When LaMnAsTe in #119 is calculated with r²SCAN+rVV10, the K0 is 59 GPa.
We ran DFT (r2SCAN) on Fe4Al5 in #139 and found that its K0 is 134 GPa.
When Co3Ni in Pmmn is calculated with DFT (r2SCAN), the K0 is 229 GPa.
When KHgAs in #194 is calculated with r²SCAN+rVV10, the K0 is 32 GPa.
We ran DFT (r2SCAN) on MgTi4Mn2 in #166 and found that its K0 is 78 GPa.
We ran DFT (r2SCAN) on Sc3N in #166 and found that its K0 is 89 GPa.
We ran r²SCAN+rVV10 on Pd2In in #62 and found that its K0 is 156 GPa.
We ran r²SCAN+U on FeTiO3F in #7 and found that its K0 is 178 GPa.